Simulation summary

When NbPt2Ni in I4/mmm is calculated with GAM, the formation energy is -0.48 eV per atom.
We ran r²SCAN+D3(BJ)-ATM+SOC on triclinic C12H24N2Te2 in No. 2 and found that its formation energy is -0.13 eV per atom.